Simulation summary

Crystal  Case  Method  Hf effective coordination number  d_mean(Hf), bond length [Å]  O effective coordination number  d_mean(O), bond length [Å]
polar orthorhombic (Pca21) HfO2  clamped to the polar phase's (001) plane at -3% biaxial strain, in its own lowest orientation  r²SCAN+rVV10  6.8  2.123  3.4  2.122